Calculated properties

Q: What does r²SCAN give for the (11-20) surface of BaSrF2 in R-3m (4.4 Å film) (remark: doubtful: the average over energy may be far from the value at the Fermi level itself, and can even change the other way)?
A: The DOS near EF (about ±0.2 eV) is 0.420 states/eV per atom.

Q: What does rev-vdW-DF2 give for a neutral V vacancy in Nb4VSi3 in C2/c (32-atom cell)?
A: The DOS near EF (about ±0.4 eV) is 0.642 states/eV per atom.